Simulation summary

r2SCAN predicts that Ti2InN MAX phase has a degree of current spin polarization (negative when minority-spin dominated) of 0.00 %, a minimum directional plasma frequency of 3.22 eV, a ħω_p (largest principal component) of 3.38 eV, a ρ × λ of 17.2 10⁻¹⁶ Ω m², a resistivity × electron MFP, best axis of 15.3 10⁻¹⁶ Ω m² and a resistivity–mean free path product along the least favorable axis of 18.3 10⁻¹⁶ Ω m².
r2SCAN gives Y2TiNi3 (space group R-3m) a degree of current spin polarization (negative when minority-spin dominated) of 0.00 %, a minimum directional plasma frequency of 3.68 eV, a ħω_p (largest principal component) of 3.79 eV, a ρ × λ of 12.6 10⁻¹⁶ Ω m², a resistivity × electron MFP, best axis of 12.0 10⁻¹⁶ Ω m² and a resistivity–mean free path product along the least favorable axis of 13.8 10⁻¹⁶ Ω m².
r2SCAN+rVV10 predicts that NaPb4S5 (space group Immm) has a degree of current spin polarization (negative when minority-spin dominated) of 0.00 %, a square root of the Fermi-surface average of v_F² of 4.03 10⁵ m/s, a minimum directional plasma frequency of 1.54 eV, a ρ × λ of 34.6 10⁻¹⁶ Ω m², a resistivity × electron MFP, best axis of 17.8 10⁻¹⁶ Ω m² and a resistivity–mean free path product along the least favorable axis of 79.9 10⁻¹⁶ Ω m².
r2SCAN predicts that YPt2Ge (space group Pnma) has a degree of current spin polarization (negative when minority-spin dominated) of 0.00 %, a minimum directional plasma frequency of 2.12 eV, a ħω_p (largest principal component) of 3.10 eV, a ρ × λ of 29.2 10⁻¹⁶ Ω m², a resistivity × electron MFP, best axis of 23.1 10⁻¹⁶ Ω m² and a resistivity–mean free path product along the least favorable axis of 44.7 10⁻¹⁶ Ω m².
r2SCAN+rVV10 predicts that Y4Sb3S (space group R-3m) has a degree of current spin polarization (negative when minority-spin dominated) of 0.00 %, a square root of the Fermi-surface average of v_F² of 6.50 10⁵ m/s, a minimum directional plasma frequency of 2.03 eV, a ρ × λ of 35.8 10⁻¹⁶ Ω m², a resistivity × electron MFP, best axis of 28.4 10⁻¹⁶ Ω m² and a resistivity–mean free path product along the least favorable axis of 75.2 10⁻¹⁶ Ω m².
r2SCAN predicts that La5IrS4 (space group I4/m) has a degree of current spin polarization (negative when minority-spin dominated) of 0.00 %, a minimum directional plasma frequency of 2.09 eV, a ħω_p (largest principal component) of 2.50 eV, a ρ × λ of 24.8 10⁻¹⁶ Ω m², a resistivity × electron MFP, best axis of 19.6 10⁻¹⁶ Ω m² and a resistivity–mean free path product along the least favorable axis of 28.6 10⁻¹⁶ Ω m².
r2SCAN predicts that MoRu3 (space group P63/mmc) has a degree of current spin polarization (negative when minority-spin dominated) of 0.00 %, a minimum directional plasma frequency of 4.99 eV, a ħω_p (largest principal component) of 6.81 eV, a ρ × λ of 6.9 10⁻¹⁶ Ω m², a resistivity × electron MFP, best axis of 4.7 10⁻¹⁶ Ω m² and a resistivity–mean free path product along the least favorable axis of 9.1 10⁻¹⁶ Ω m².
r2SCAN gives Mg2PtSi2 (space group C2/m) a degree of current spin polarization (negative when minority-spin dominated) of 0.00 %, a minimum directional plasma frequency of 3.24 eV, a ħω_p (largest principal component) of 5.65 eV, a ρ × λ of 19.1 10⁻¹⁶ Ω m², a resistivity × electron MFP, best axis of 13.0 10⁻¹⁶ Ω m² and a resistivity–mean free path product along the least favorable axis of 32.1 10⁻¹⁶ Ω m².
r2SCAN gives YSc3Ni4 (space group R-3m) a degree of current spin polarization (negative when minority-spin dominated) of 0.00 %, a minimum directional plasma frequency of 4.42 eV, a ħω_p (largest principal component) of 4.76 eV, a ρ × λ of 11.0 10⁻¹⁶ Ω m², a resistivity × electron MFP, best axis of 10.6 10⁻¹⁶ Ω m² and a resistivity–mean free path product along the least favorable axis of 11.8 10⁻¹⁶ Ω m².
r2SCAN predicts that L10 NiCu (space group P4/mmm) has a degree of current spin polarization (negative when minority-spin dominated) of 15 %, a minimum directional plasma frequency of 6.17 eV, a ħω_p (largest principal component) of 6.53 eV, a ρ × λ of 6.2 10⁻¹⁶ Ω m², a resistivity × electron MFP, best axis of 5.8 10⁻¹⁶ Ω m² and a resistivity–mean free path product along the least favorable axis of 7.2 10⁻¹⁶ Ω m².
r2SCAN predicts that Sc2MgN (space group P63/mmc) has a degree of current spin polarization (negative when minority-spin dominated) of 0.00 %, a minimum directional plasma frequency of 0.53 eV, a ħω_p (largest principal component) of 3.18 eV, a ρ × λ of 24.1 10⁻¹⁶ Ω m², a resistivity × electron MFP, best axis of 16.4 10⁻¹⁶ Ω m² and a resistivity–mean free path product along the least favorable axis of 445.0 10⁻¹⁶ Ω m².
r2SCAN+rVV10 predicts that KPb4S5 (space group I4/m) has a degree of current spin polarization (negative when minority-spin dominated) of 0.00 %, a square root of the Fermi-surface average of v_F² of 3.70 10⁵ m/s, a minimum directional plasma frequency of 1.83 eV, a ρ × λ of 34.2 10⁻¹⁶ Ω m², a resistivity × electron MFP, best axis of 20.1 10⁻¹⁶ Ω m² and a resistivity–mean free path product along the least favorable axis of 52.8 10⁻¹⁶ Ω m².